Calculated properties

the reaction Ru(CH2CHCHCH2)(PhEt)* → Ru(cyclo[C(CHCH3)CHCHCHCHCH])(CH2CHCHCH2)* + H* on Ru(10-11) (PhEt: ethylbenzene) was studied in harmonic transition-state theory on RPBE//rev-vdW-DF2 (remark: the barrier may be far too high, as the path may not begin at the reactant's lowest pose), where its log10 of the forward rate constant in s⁻¹ (200 °C) equals 3.8, its log10 of the forward rate constant in s⁻¹ (300 °C) equals 5.4, its log10 of the forward rate constant in s⁻¹ (400 °C) equals 6.6 and its log10 of the reaction probability per collision from the gas (300 °C) equals 0.0.